When a surface Zr atom (bonded to 5 O, and to O of the adsorbate; 1.0 Å below the adsorbate-free surface's top heavy atom) beside reacted tBuOH (split into C4H9O (on Zr) and H (on O)) on bare monoclinic ZrO2(-111) (coverage 0.75 per nm²) is calculated with r²SCAN ΔSCF on r²SCAN+rVV10 geometries (remark: its lab check passed, but had no case like this; other products may be lower; less sure for a transition metal in a compound), the core-level Zr 3d5/2 binding-energy shift (relative to the substrate's own line) is -0.14 eV, the initial-state part of the Zr 3d5/2 shift (relative to the substrate's own line) is -0.29 eV and the final-state (screening) part of the Zr 3d5/2 shift (relative to the substrate's own line) is 0.15 eV.